Calculated properties

GeSbTe₃ (R3̄)
functional: r2SCAN+rVV10
effective mass of conduction electrons within the a–b plane: 0.10 m₀
conduction-band effective mass along c: 0.24 m₀

Br₆KLiRe (P3̄1c)
functional: r2SCAN+rVV10
effective mass of conduction electrons within the a–b plane: 7.2 m₀
conduction-band effective mass along c: 21 m₀

Ca3LaRhO6 (R-3c)
functional: r2SCAN
effective mass of conduction electrons within the a–b plane: 4.3 m₀
conduction-band effective mass along c: 3.8 m₀

F₅TlZr (P2₁/c)
functional: r2SCAN
effective mass of electrons at an angle of 3° to the crystallographic c axis: 0.63 m₀
me* along b: 1.1 m₀
CB effective mass me* at 3° from the a* direction: 4.0 m₀

F₆MgNiSr (P3̄1c)
functional: r2SCAN+U
effective mass of conduction electrons within the a–b plane: 45 m₀

I₄Rb₃Tl (I4/mmm)
functional: r2SCAN+rVV10
effective mass of conduction electrons within the a–b plane: 0.36 m₀
conduction-band effective mass along c: 2.7 m₀

MnNa₂O₈S₂ (C2/c)
functional: r2SCAN+U
CB effective mass me* at 5° from the a* direction: 0.54 m₀
effective mass of electrons at an angle of 5° to the crystallographic c axis: 0.60 m₀
me* along b: 0.61 m₀

AgS₂ (C2/m)
functional: r2SCAN+rVV10
electron effective mass me* at 3° from the (001) normal: 0.22 m₀
me* along b: 0.25 m₀
electron effective mass at 3° from the a axis: 1.2 m₀

BiGa₂P (I4̄2d)
functional: r2SCAN+rVV10
effective mass of conduction electrons within the a–b plane: 0.030 m₀
conduction-band effective mass along c: 0.022 m₀

Ba₄BrSbSe₂ (I4/mmm)
functional: r2SCAN+rVV10
effective mass of conduction electrons within the a–b plane: 0.34 m₀
conduction-band effective mass along c: 0.51 m₀

MnH₃C₇O₃ (P1̄)
functional: r2SCAN+rVV10
conduction-band effective mass at 24° from [11̄1]: 6.2 m₀
conduction-band effective mass at 6° from [111̄]: 15 m₀

B₂Ca₃S₆ (C2/c)
functional: r2SCAN
CB effective mass me* at 9° from the a* direction: 1.0 m₀
me* along b: 1.9 m₀
effective mass of electrons at an angle of 9° to the crystallographic c axis: 6.6 m₀

CsF₄IPb₂ (P4/mmm)
functional: r2SCAN
effective mass of conduction electrons within the a–b plane: 0.30 m₀
conduction-band effective mass along c: 0.69 m₀

Ba₂O₆RhRu (C2/m)
functional: r2SCAN
electron effective mass at 2° from the a axis: 6.0 m₀
me* along b: 6.8 m₀
electron effective mass me* at 2° from the (001) normal: 16 m₀

La₂N₄NaPa (Fmm2)
functional: r2SCAN
conduction-band effective mass along c: 0.45 m₀
electron effective mass me* along the a direction: 0.47 m₀
me* along b: 38 m₀

AcPaSb₄Sr₂ (P2/m)
functional: r2SCAN+rVV10
conduction-band effective mass at 4° from [101]: 0.85 m₀
me* along b: 0.90 m₀
conduction-band effective mass at 4° from [101̄]: 5.4 m₀

As₂K₂PdSe₆ (P3̄)
functional: r2SCAN+rVV10
effective mass of conduction electrons within the a–b plane: 0.75 m₀
conduction-band effective mass along c: 5.5 m₀

C₈H₄KNO₂ (P2₁/c)
functional: r2SCAN+rVV10
electron effective mass me* along the a direction: 2.7 m₀
me* along b: 12 m₀

CrO₆TeZn (P3̄1c)
functional: r2SCAN
effective mass of conduction electrons within the a–b plane: 10 m₀
conduction-band effective mass along c: 11 m₀

Ag₂Cl₆HgRb₂ (R3̄m)
functional: r2SCAN+rVV10
effective mass of conduction electrons within the a–b plane: 0.24 m₀
conduction-band effective mass along c: 0.31 m₀

CeCrS3 (Pnma)
functional: r2SCAN
me* along b: 0.33 m₀
electron effective mass me* along the a direction: 0.83 m₀
conduction-band effective mass along c: 1.0 m₀

Br₆CdIn₂Sn (P4mm)
functional: r2SCAN+rVV10
effective mass of conduction electrons within the a–b plane: 0.23 m₀
conduction-band effective mass along c: 1.5 m₀

C₂Na₂Pd (P3̄m1)
functional: r2SCAN
effective mass of conduction electrons within the a–b plane: 0.36 m₀
conduction-band effective mass along c: 0.16 m₀

C₂₀H₂₀Cu₅N₆O₁₄ (P1̄)
functional: r2SCAN+rVV10
[110]-direction electron mass: 13 m₀

C₁₇H₁₆O₅ (P1̄)
functional: r2SCAN+rVV10
electron effective mass me* (30° off the b-axis): 28 m₀
conduction-band effective mass at 12° from [11̄1̄]: 39 m₀

reidite (O₄SiZr)
functional: r2SCAN
effective mass of conduction electrons within the a–b plane: 5.5 m₀
conduction-band effective mass along c: 17 m₀

Cl₁₀La₆Os (P1̄)
functional: r2SCAN+rVV10
conduction-band effective mass at 18° from [111]: 2.1 m₀
conduction-band effective mass at 16° from [111̄]: 3.6 m₀
conduction-band effective mass at 12° from [11̄0]: 5.8 m₀

Cs2ThW3O12 (R-3m)
functional: r2SCAN
effective mass of conduction electrons within the a–b plane: 0.80 m₀

C₇H₈O₂S (P2₁/c)
functional: r2SCAN+rVV10
me* along b: 5.3 m₀
CB effective mass me* at 13° from the a* direction: 7.0 m₀
effective mass of electrons at an angle of 13° to the crystallographic c axis: 14 m₀

ErO₂SeTm (P2₁/m)
functional: r2SCAN
effective mass of electrons at an angle of 16° to the crystallographic c axis: 0.49 m₀
me* along b: 0.93 m₀
CB effective mass me* at 16° from the a* direction: 1.2 m₀

Mg₂S₄Zr (Cmcm)
functional: r2SCAN
electron effective mass me* along the a direction: 0.26 m₀
conduction-band effective mass along c: 0.34 m₀
me* along b: 1.0 m₀

Sr2CrTiO6 (C2/m)
functional: r2SCAN+U
me* along b: 0.50 m₀
conduction-band effective mass along c: 0.51 m₀
effective mass of electrons normal to the (100) plane: 8.1 m₀